When orthorhombic RhNiCu<sub>2</sub>Al<sub>4</sub> in Amm2 is calculated with OFR2, the density of states within about 0.4 eV of the Fermi level is 0.319 states/eV per atom.

When Cs2AsF5 in I4mm is calculated with SevenNet-0+D3(BJ) (machine-learned potential), the shear modulus (Hill average) is 5.75 GPa, the Young's modulus (Hill average) is 15.25 GPa, the elastic constant C11 is 23.55 GPa, the elastic constant C12 is 8.68 GPa, the elastic constant C13 is 10.72 GPa and the elastic constant C33 is 24.59 GPa.

We ran r2SCAN+SOC on a neutral Hf vacancy (site 2 of 4) in Hf4SSe6Te in P3m1 (36-atom cell) and found that its density of states within about 0.4 eV of the Fermi level is 0.227 states/eV per atom.

When triclinic Sr<sub>3</sub>Ag<sub>3</sub>Zn<sub>7</sub>Ga in P1 (close dopant pair) is calculated with r2SCAN+SOC, the density of states within about 0.4 eV of the Fermi level is 0.410 states/eV per atom.

We ran DFT (r2SCAN) on a neutral Ca vacancy defect (v<sub>Ca</sub>) (14-fold site) in orthorhombic Ca<sub>5</sub>Zn<sub>2</sub>Sb in Fmmm (32-site supercell, all Δμ = 0 relative to the elemental phases) and found that its defect formation energy is 0.75 eV.

When a (110)-oriented tetragonal germanium phosphide surface (12.5 Å thick film) is calculated with DFT (r2SCAN) (remark: doubtful), the work function is 4.52 eV.

When a (100) film of KLiS (about 13 Å thick, with Rb for the outermost K) is calculated with hybrid DFT (HSE06), the ionization energy is 4.38 eV.

We ran r2SCAN+SOC on a (010)-oriented monoclinic BiSb<sub>3</sub>Se<sub>6</sub> surface in P2<sub>1</sub>/m (8.0 Å thick film) (remark: doubtful: it includes the strain energy of another functional's geometry) and found that its surface energy is 0.15 J/m2.

When orthorhombic V<sub>6</sub>Te<sub>3</sub>Se in Amm2 is calculated with PET-OMat-S (machine-learned potential) (remark: doubtful: it includes the strain energy of another functional's geometry), the energy of mixing from V3Te2 and V3Se2 in the I4/mmm structure is 1.082 meV/atom.

When rhombohedral AlP<sub>3</sub> in R-3m is calculated with PET-OMAD-S (machine-learned potential), the energy of formation is -0.25 eV/atom.

We ran vdW-DF-C09 on tetragonal IrWO<sub>4</sub> in I4<sub>1</sub>md (remark: doubtful: it includes the strain energy of another functional's geometry) and found that its energy of mixing from IrO2 and WO2 in the P42/mnm structure is 25.20 meV/atom.

When Au substituting for Pt (next to 3 Al and 5 Ru) in Ru3Pt4NiAl4 in Cm (1 in 12) is calculated with hybrid DFT (HSE06) (remark: doubtful: it includes the strain energy of another functional's geometry), the substitution energy is 0.93 eV.

We ran hybrid DFT (HSE06) on Sn-site Pb (Pb<sub>Sn</sub>) in orthorhombic Pd<sub>2</sub>Sn (1 out of 8) and found that its substitution energy is 0.91 eV.

When Fe2GaSi in P4/mmm is calculated with DFT (r2SCAN), the lattice constant a is 2.771 Å and the lattice constant c is 5.665 Å.

We ran DSH on trigonal In<sub>2</sub>Ga<sub>4</sub>PAs<sub>5</sub> in P3m1 and found that its calculated widest gap near the Fermi level is 0.999 eV and its calculated gap between filled and empty levels is 0.999 eV.

When a (100)-oriented tetragonal In<sub>4</sub>GaAs<sub>5</sub> surface in I-4 (4.7 Å thick film) is calculated with DFT (r2SCAN) (remark: doubtful), the work function is 4.38 eV.